We ran r²SCAN+rVV10 on Ba3Sr2Ir [C2/c] and found that its size of the Ir NMR quadrupolar coupling CQ is 208 MHz and its highest Ir NQR frequency is 113 MHz.

When Sr4InGe [C2/c] is calculated with DFT (r2SCAN), the size of the Ge NMR quadrupolar coupling CQ is 85.3 MHz and the highest Ge NQR frequency is 14.2 MHz.

We ran DFT (r2SCAN) on Ni2AuAl [P4/mmm] and found that its size of the Au NMR quadrupolar coupling CQ is 20.1 MHz and its highest Au NQR frequency is 10.0 MHz.

When Ba8Ir2Au [C2/m] is calculated with DFT (r2SCAN), the size of the Au NMR quadrupolar coupling CQ is 104 MHz and the highest Au NQR frequency is 52.7 MHz.

We ran DFT (r2SCAN) on Ni2IrZn8 [Cmmm] and found that its size of the Ir NMR quadrupolar coupling CQ is 321 MHz and its highest Ir NQR frequency is 179 MHz.

When BaSr2Au [R3m] is calculated with DFT (r2SCAN), the size of the Au NMR quadrupolar coupling CQ is 11.2 MHz and the highest Au NQR frequency is 5.62 MHz.

We ran r²SCAN+rVV10 on CsAuSnS3 [C2/m] and found that its size of the Au NMR quadrupolar coupling CQ is 774 MHz and its highest Au NQR frequency is 387 MHz.

When LaIrSn5 [P4/mmm] is calculated with DFT (r2SCAN), the size of the Ir NMR quadrupolar coupling CQ is 72.9 MHz and the highest Ir NQR frequency is 36.5 MHz.